DFT results

Compound; Symmetry; Case; Theory; Remark; Result
theta-Al2O3; -; F-for-O substitution, charge 0, spin 1/2, on the O site with 3 Al at a mean 1.79 Å, about Cs symmetry, nucleus: Al with 6 O at 1.87 to 2.00 Å, 3.35 Å from the atom with the most spin, mean of 2 alike; DD-PBE0 on HSE06 geometries; this charge is never the stable one; "quadrupole coupling eQVzz/h of ²⁷Al -2.93 MHz; net spin on the atom (in its Voronoi cell) 0.004 electrons"
wurtzite AlN; P63mc; interstitial N, charge -2, spin 1/2, about Cs symmetry, nucleus: Al with 4 N at 1.77 to 1.90 Å, 3.1 Å from the atom with the most spin; r2SCAN on HSE06 geometries; "this charge is never the stable one; the sign means little, as η is near 1"; quadrupole coupling eQVzz/h of ²⁷Al -10.6 MHz